Computed values

Formula	System	Theory	Remark	Result
bare (0001) surface of α-Al₂O₃	Cl atom (bonded to Si, and to Al of the surface) of intact adsorbed SiHCl3, adsorbed at an areal density of 0.73/nm²	r2SCAN ΔSCF on r2SCAN+rVV10 geometries	its lab check passed, but had no case like this; at best metastable, as a reacted form is lower; a bond of the surface opens	Cl 2p3/2 binding energy (referenced to the vacuum level of the adsorbate-free surface, calibrated to one measured line) 204.94 eV
CH₃C adsorbed on the Si-terminated (112) surface of tetragonal WSi₂	-	RPBE//rev-vdW-DF2	the same calculation in rev-vdW-DF2 missed its lab check	E_form using CH₄ gas and H₂ gas as references 2.02 eV
O_i defect in amorphous In-Ga oxide, cation ratio In:Ga = 1:1	at a site where it rests at charge 0 as a peroxide ion, with O bonded to In at 2.19 Å, In at 2.24 Å, Ga at 2.33 Å, and O bonded to Ga at 1.87 Å, In at 2.36 Å, Fermi level at the conduction band minimum, against ½O2	HISS	a learned potential made the glass; not checked against measurements, and a related check on crystals missed; one site in one model	E_f (q = 0) 1.24 eV; E_f (q = -2) -1.23 eV
zinc-blende SiGe	interstitial iron, an ordered alloy, charge 0, spin 1, about Td symmetry, nucleus: Ge with 4 Si at 2.39 to 2.42 Å and 1 Fe at 2.80 Å, 2.8 Å from the atom with the most spin, mean of 6 alike	DFT-HSE06	the isotropic part lacks core polarization	germanium-73 hyperfine tensor eigenvalue closest to zero -3.76 MHz; ⁷³Ge hyperfine principal value A2 (ordered by magnitude) -5.13 MHz; principal ⁷³Ge HFCC of greatest magnitude -5.34 MHz
silicon (100)-(2×1) with a single fluorine on each dimer atom	etch step (*Si)GeF3 + F(g) → *Si• + GeF4(g) (F• breaking the last Ge-Si back bond, from the Ge side; once the site has reacted with 2 F2; Ge in place of the reacting Si atom), simulation cell with a 1.18 nm² cross-section parallel to the surface	r2SCAN+rVV10	not checked against measurements; its electronic state is in doubt	ΔE from separated reactants to adsorbed products, prior to desorption -3.31 eV; desorption energy of the gaseous reaction product 0.60 eV
α-cristobalite SiO₂(101) surface with 4.9 single silanol groups per nm²	O atom (bonded to O and Si of the surface) of adsorbed atomic O, adsorbed at an areal density of 0.61/nm²	r2SCAN ΔSCF on r2SCAN+rVV10 geometries	not checked against measurements; at best metastable, as a reacted form is lower; a bond of the surface opens	O 1s binding-energy shift excluding final-state relaxation, relative to O coordinated to 2 H in gaseous H₂O 1.82 eV
hydroxyl-covered monoclinic HfO₂(-111) with OH densities of 2.3 nm⁻² (terminal) and 2.3 nm⁻² (bridging)	O atom (in C8H8O2Ru; bonded to C) of the adsorbed product of the step Ru(chd)(CO)3 → Ru(chd)(CO)2* + CO (chd = 1,3-cyclohexadiene), adsorbed at an areal density of 0.76/nm²	r2SCAN on r2SCAN+rVV10 geometries	the product may have lower forms	net Bader charge of the oxygen atom in the ground state -1.16 e; q_Bader(O) with the core hole (hole charge included) -0.69 e; number of electrons gained by the adsorbate on core-hole formation from Bader analysis, which overestimates the charge transfer 0.13
N on Se's site beside a vacancy of Se across the layer in free-standing monolayer 2H-MoSe₂	-	rev-vdW-DF2	such values missed their lab check	transition level ε(0/+) measured from the VBM 0.42 eV; transition level ε(0/+) measured down from the CBM 1.07 eV; vacuum-referenced (+1/0) charge transition level -5.11 eV; transition level ε(-/0) measured from the VBM 1.29 eV; transition level ε(-/0) measured down from the CBM 0.21 eV; vacuum-referenced (0/-1) charge transition level -4.25 eV